Simulation summary

When CdI2-type GeI2 is calculated with r2SCAN+D4, the computed E_g (freestanding monolayer) is 2.43 eV.